First-principles data

[r2SCAN] YMnSi in P4/nmm: density of states within about 0.2 eV of the Fermi energy = 0.476 states/eV per atom, spin polarisation near the Fermi level = -60.08 %, highest spin magnetic moment among all atomic sites = 2.429 Bohr magnetons
[HSE06] ScAlN2 in Pna21, No. 33, -1.5% (100) biaxial strain: calculated E_gap = 3.55 eV
[WC] CsKHfF6 in P3m1, No. 156 (remark: doubtful): hole conductivity effective mass (directional harmonic mean) = 8.961 mₑ
[AM05] TiMo in Cmmm, No. 65, -1% (001) biaxial strain: cell volume per atom = 15.4 Å3/atom